Calculated properties

| Compound | Symmetry | Theory | Formation energy per atom [eV/atom] |
|---|---|---|---|
| KCoMnF<sub>7</sub> (potassium cobalt manganese fluoride) | No. 15 | r²SCAN+U | -2.6 |
| BaNb<sub>3</sub>O<sub>6</sub> (barium niobium oxide) | No. 123 | r2SCAN | -2.8 |
| HgAl<sub>2</sub>Te<sub>4</sub> (mercury aluminum telluride) | No. 121 | HSEsol | -0.5 |
| KB<sub>3</sub>H<sub>3</sub> | No. 225 | r2SCAN | -0.4 |
| CaHgZrF6 | F-43m | r2SCAN | -3.6 |
| Rh2Al2Si | P-3m1 | r2SCAN | -0.8 |
| Nb<sub>2</sub>P<sub>5</sub> (niobium phosphide) | No. 11 | r2SCAN | -0.6 |
| Ba<sub>3</sub>(BO<sub>3</sub>)<sub>2</sub> | No. 15 | r2SCAN | -3.0 |